{"compound": "WCu", "space_group": "Pm-3m", "method": "DFT (PBEsol)", "formation energy [eV/atom]": 0.61}
{"compound": "ordered In0.2Ga0.8Sb", "space_group": "R3m", "method": "MACE-MPA-0 (machine-learned potential)", "formation energy [eV/atom]": -0.14}
{"compound": "K2BaCo2F8", "space_group": "R-3m", "method": "PBE+U", "formation energy [eV/atom]": -2.94}
{"compound": "Ga2PAs", "space_group": "R3m", "method": "PBE+D3", "formation energy [eV/atom]": -0.39}